Computed values

PBEsol+D3 predicts that Al4PAs3 in Pm has a V/N of 22.3 Å³/atom. HSE06 hybrid DFT predicts that KAg2SbSe4 in I-42m (+1% biaxial strain in the (100) plane) has a V/N of 29.9 Å³/atom. MACE-MPA-0+D3(BJ) (machine-learned potential) predicts that AuK<sub>5</sub>P<sub>2</sub> in R-3m, rhombohedral has a formation energy from the elements of -0.41 eV/atom. SOGGA gives As<sub>2</sub>CaMgRb<sub>2</sub> in P-4m2, tetragonal a K<sub>0</sub> of 25 GPa. DFT-LDA predicts that AuF<sub>6</sub>MgNa in P312, trigonal has a V/N of 12.4 Å³/atom. PET-MAD-S 1.6+D3(BJ) (machine-learned potential) predicts that BiIn<sub>2</sub>P in I-42d, tetragonal has a largest normal-mode wavenumber at the simulation cell's Brillouin-zone center of 307.9 cm^-1. r2SCAN meta-GGA predicts that Hg4Se3Te in R3m (+2.4% biaxial strain in the (11-20) plane) has a strain energy E<sub>s</sub> of 7.531 meV per atom and an average in-plane stress (tensile positive) of 1.647 GPa. DFT (PBEsol) predicts that HfIn<sub>3</sub> in Fmmm, orthorhombic has a V/N of 21.5 Å³/atom. mTASK predicts that Mg<sub>2</sub>Pb<sub>2</sub>SSe<sub>3</sub> in P3m1, trigonal has a calculated band gap E<sub>g</sub> of 2.76 eV. r²SCAN+D3(BJ) predicts that Al<sub>2</sub>Cd<sub>2</sub>Se<sub>3</sub>Te<sub>2</sub> in P-3m1, trigonal (on the lattice of Mg2Al2Se3Te2) has a wavenumber of the lowest-lying optical phonon at the Brillouin zone centre (negative if imaginary) of 31.14 cm^-1. TPSSh gives Pb2SnSTe2 in P3m1 (+1.6% biaxial strain in the (0001) plane) a V/N of 31.4 Å³/atom. N12 gives GeHfO<sub>8</sub>Ti<sub>2</sub> in P2/m, monoclinic a V/N of 10.5 Å³/atom. DFT (PBEsol) gives BaPd<sub>2</sub>Sn<sub>2</sub> in C2/m, monoclinic (+2.4% uniaxial strain along [100], other dimensions held) (remark: without LO-TO splitting) an ω<sub>max</sub>(Γ) of 183 cm^-1. TASK gives Ag<sub>2</sub>CdSeSiTe<sub>3</sub> in Cm, monoclinic (remark: doubtful) a hole effective mass (harmonic mean over directions) of 0.569 m0. LAK gives ZnO (zinc monoxide) (+3% shear strain between [1-100] and [11-20]) a calculated band gap E<sub>g</sub> of 1.42 eV. In experiments on unstrained ZnO (P63mc), the band gap is 3.2 eV (bulk). DD-r²SCANH+SOC gives KIF2 in P63/mmc a calculated band gap E<sub>g</sub> of 5.05 eV. HSE06 hybrid DFT predicts that HgAsAlSeTe3 in P1 has a mass per unit volume of 5.556 g/cm3, a mean nearest-neighbor separation of 2.540 Å, an a of 5.686 Å, a b of 6.411 Å, a unit-cell edge length c of 7.084 Å and an average of the 4 shortest interatomic distances from the As site of 2.824 Å. DFT (PBEsol) predicts that PdAgSn4 in P4/mmm has a V/N of 23.5 Å³/atom. HSE12 predicts that AlGaPd<sub>2</sub> in P4/mmm, tetragonal has a K<sub>0</sub> of 165 GPa. HSE06 hybrid DFT gives AlCTi<sub>3</sub> in Pm-3m, cubic (+2.25% uniaxial strain along [110]) a V/N of 14.4 Å³/atom. HSE06 hybrid DFT predicts that As<sub>4</sub>Li<sub>4</sub>Mg<sub>3</sub>Zn in P-43m, cubic (remark: doubtful: it includes the strain energy of another functional's geometry) has an enthalpy of mixing ΔH<sub>mix</sub> from the F-43m end members LiMgAs and LiZnAs of 8.648 meV per atom. r2SCAN meta-GGA gives Ga<sub>3</sub>P<sub>2</sub>Sb in I-4m2, tetragonal an a of 4.014 Å, a unit-cell edge length c of 17.03 Å, a mass per unit volume of 4.756 g/cm3, a mean nearest-neighbor separation of 2.430 Å, a min. Sb–1NN distance of 2.585 Å and a maximum first-shell bond length around antimony of 2.585 Å. r2SCAN meta-GGA gives HgMgTe<sub>2</sub> in I-42d, tetragonal (at 2 GPa) (remark: without LO-TO splitting) an ω<sub>max</sub>(Γ) of 275 cm^-1. revTPSS gives MgNNa in Ama2, orthorhombic a formation energy from the elements of 0.04 eV/atom.